DFT results

DFT-r2SCAN gives La3O3Sb in C2/m (for T = 300 K) a median MFP of heat-carrying phonons of 26 nm, a thermal-conductivity-weighted median phonon group velocity of 2.2 km/s and a median lifetime of the phonons responsible for heat conduction of 11 ps.

DFT-r2SCAN predicts that O6SiSrTe in P312 (for T = 300 K) has a median MFP of heat-carrying phonons of 36 nm, a thermal-conductivity-weighted median phonon group velocity of 3.4 km/s and a median lifetime of the phonons responsible for heat conduction of 12 ps.

DFT-r2SCAN predicts that FePtSb2Zr2 in I-42d (for T = 600 K) has a median MFP of heat-carrying phonons of 27 nm, a thermal-conductivity-weighted median phonon group velocity of 2.5 km/s and a median lifetime of the phonons responsible for heat conduction of 10 ps.

DFT-r2SCAN predicts that Cl2Cu3O4Sr2 in I4/mmm (for T = 600 K) has a median MFP of heat-carrying phonons of 6.3 nm, a thermal-conductivity-weighted median phonon group velocity of 2.8 km/s and a median lifetime of the phonons responsible for heat conduction of 2.5 ps.

DFT-r2SCAN predicts that α-cerium(III) sulfide (for T = 600 K) has a median MFP of heat-carrying phonons of 8.6 nm, a thermal-conductivity-weighted median phonon group velocity of 2.4 km/s and a median lifetime of the phonons responsible for heat conduction of 3.5 ps.

r2SCAN+U gives BaNiO5Tb2 in Immm (for T = 300 K) a median MFP of heat-carrying phonons of 9.7 nm, a thermal-conductivity-weighted median phonon group velocity of 2.6 km/s and a median lifetime of the phonons responsible for heat conduction of 3.9 ps.

r2SCAN+U predicts that magnesium manganite (MgMn2O4) in I41/a (for T = 600 K) has a median MFP of heat-carrying phonons of 31 nm, a thermal-conductivity-weighted median phonon group velocity of 4.0 km/s and a median lifetime of the phonons responsible for heat conduction of 6.5 ps.

DFT-r2SCAN gives Ca3La3(BO3)5 in P63mc (at 600 K) a median MFP of heat-carrying phonons of 7.5 nm, a thermal-conductivity-weighted median phonon group velocity of 2.9 km/s and a median lifetime of the phonons responsible for heat conduction of 2.5 ps.